Simulation summary

PBE predicts that Al2GaV5 in Pmm2, #25 has a net magnetic moment μ of 0.0 Bohr magnetons per atom.